First-principles data

Task: estimate the r2SCAN result for InGaO3 (space group C2/m).
Answer: shortest center-to-vertex distance in the O coordination polyhedron 1.833 Å and longest O bond length in the first coordination shell 2.366 Å

Task: estimate the PBE result for GaAlO3 (space group Cm, no. 8).
Answer: shortest center-to-vertex distance in the O coordination polyhedron 1.790 Å and longest O bond length in the first coordination shell 2.075 Å

Task: estimate the r2SCAN result for tetragonal CsO2 (under biaxial strain of +2% in the (001) plane, other dimensions fixed) (remark: doubtful).
Answer: shortest center-to-vertex distance in the O coordination polyhedron 1.328 Å and longest O bond length in the first coordination shell 1.328 Å

Task: estimate the PBE result for GeSi2O6 (space group C2, no. 5).
Answer: shortest center-to-vertex distance in the O coordination polyhedron 1.638 Å

Q: What does PBE give for BaLaGaO4 (space group I4mm) (+3% uniaxial strain along [001], other dimensions held) (remark: doubtful)?
A: The shortest center-to-vertex distance in the O coordination polyhedron is 1.960 Å and the longest O bond length in the first coordination shell is 2.693 Å.

Task: estimate the PBEsol result for ScAlO3 (space group Cm, no. 8).
Answer: shortest center-to-vertex distance in the O coordination polyhedron 1.807 Å and longest O bond length in the first coordination shell 2.141 Å

Task: estimate the r2SCAN result for Mo2As2O (space group R-3m, no. 166) (uniaxial strain ∥ [0001]: +3%) (remark: doubtful).
Answer: shortest center-to-vertex distance in the O coordination polyhedron 1.892 Å and longest O bond length in the first coordination shell 1.892 Å

Task: estimate the r2SCAN result for Ag2CO3 (space group P21/m).
Answer: shortest center-to-vertex distance in the O coordination polyhedron 1.288 Å and longest O bond length in the first coordination shell 1.302 Å